rev-vdW-DF2 predicts that Ta3Nb3C2N4 (space group Cm) has a N(E) within ~0.4 eV of E$_F$ of 0.337 states/eV per atom.
PET-OMAD-S+D3(BJ) (machine-learned potential) gives Al5P3As2 (space group I-4m2) an atomic volume of 20.8 A^3/atom.
SevenNet-0 (machine-learned potential) predicts that rhombohedral ordered Ge$_{0.9}$Si$_{0.1}$ (space group R3m) (biaxial ε$_∥$ = -0.5%, (0001) plane) has an atomic volume of 23.2 A^3/atom.
Experimentally, unstrained MnLiPO4 (olivine, Pnma) has an ordered moment of 5.2 μB (for Mn, neutron diffraction). PBEsol predicts that lithiophilite (MnLiPO$_4$) (uniaxial strain ε = +3% along [001]) (remark: not the ground state) has a hole conductivity effective mass (directional harmonic mean) of 3.043 m₀, a max. atomic spin moment m$_s$ of 4.505 μB, a strain-induced change in total energy of 3.768 meV per atom and a uniaxial stress (+ tensile, − compressive) of 4.078 GPa.
PBE gives rhombohedral ordered In$_{0.5}$Ga$_{0.5}$AlO$_3$ (space group R3) an isotropic shear modulus μ (Hill approximation) of 93.70 GPa, a VRH-averaged elastic modulus E of 242.3 GPa, a C11 of 357.7 GPa, a C12 of 156.1 GPa and a C13 of 104.7 GPa.
PBE+D3(BJ) gives Zr3S5Se (space group P3m1) an E$_{form}$ of -1.61 eV per atom.
PBE predicts that SiO2 (space group Fd-3m) (+3.6% uniaxial strain along [001], other dimensions held) has a strain-induced change in total energy of 11.57 meV per atom and a uniaxial stress (+ tensile, − compressive) of 5.922 GPa.
PBEsol gives CuPt-ordered Ga$_{0.5}$Al$_{0.5}$As a speed of sound (longitudinal, polycrystalline) of 5.295 km s⁻¹, a transverse sound velocity v$_t$ of the polycrystalline aggregate of 3.028 km s⁻¹ and a Debye temperature Θ$_D$ from the average sound velocity of 353.2 K.
PBE predicts that hexagonal Pb$_2$Ni$_3$La (space group P6/mmm) (at a pressure of 1.5 GPa) has an atomic volume of 20.0 A^3/atom.
HSE06 gives rhombohedral Ni$_2$CoTeO$_6$ (space group R3) a max. atomic spin moment m$_s$ of 2.697 μB.
HSE06@PBE gives a 2D sheet of Sn$_3$CaO$_4$ (+2% in-plane biaxial strain) (remark: doubtful) an electron affinity of 2.89 eV.
When InS (β, orthorhombic, Pnnm) is measured, the band gap is 2.07 eV (indirect). r2SCAN+D4 predicts that rhombohedral InS (space group R3m) has a calculated band gap of 1.16 eV.